[PBEsol ΔSCF on r2SCAN geometries] indium gallium zinc oxide (InGaZnO₄) (P2/m, monoclinic), gallium-site vanadium, Ga and Zn ordered in rows, charge +2, atom: O with 1 V at 1.71 Å and 2 Zn at 2.08 Å, 1.7 Å from the defect (remark: such values missed their lab check): core-level O 1s binding-energy shift (relative to the same site in the perfect crystal) = 1.24 eV, core-level O 1s binding-energy shift (relative to the mean over O's sites in the perfect crystal) = 1.34 eV
[r2SCAN ΔSCF] monoclinic HfO₂, point defect Au_{Hf}, charge -1, atom: O with 1 Au at 1.96 Å and 2 Hf at 2.03 to 2.19 Å, 2.0 Å from the defect (remark: such values missed their lab check): core-level O 1s binding-energy shift (relative to the same site in the perfect crystal) = 0.10 eV, core-level O 1s binding-energy shift (relative to the mean over O's sites in the perfect crystal) = -0.14 eV, initial-state part of the O 1s shift (relative to the same site in the perfect crystal) = 0.48 eV, final-state (screening) part of the O 1s shift (relative to the same site in the perfect crystal) = -0.38 eV
[r2SCAN ΔSCF on r2SCAN+rVV10 geometries] α-cristobalite SiO2(101) with 4.9 single silanols per nm², O atom (in C2H6GaO; bonded to H and Ga; accepting an H bond from O) of the adsorbed product of the step O-GaEt2* + H2O → O-GaEt(OH)* + C2H6 (earlier: GaEt3 binds at O-H and loses Et as C2H6), coverage 0.61 per nm² (remark: not checked against measurements; the product may have lower forms): core-level O 1s binding-energy shift (relative to O bonded to 2 H in gaseous H2O) = -2.26 eV, initial-state part of the O 1s shift (relative to O bonded to 2 H in gaseous H2O) = 0.12 eV, final-state (screening) part of the O 1s shift (relative to O bonded to 2 H in gaseous H2O) = -2.38 eV